DFT results

r²SCAN+rVV10 gives the reaction SiH3* → SiH2* + H* (decomposition of an adsorbed fragment; the group's H moves to a surface Si atom that is three or more bonds from its site, and its Si atom bonds to a surface Si atom that is two bonds from its site) at the two atoms of one dimer (Si-SiH3 and Si-H) on otherwise adsorbate-free Si(001)-2×1 at −3.0% in-plane strain (2.22 nm² cell) a H-Si distance at the transition state (a bond that the reaction forms) of 1.64 Å, a Si-Si distance at the transition state (a bond that the reaction forms) of 3.21 Å, a Si-H distance at the transition state (a bond that the reaction breaks) of 2.06 Å and a lower bound on the transition state's imaginary frequency of 358 cm-1.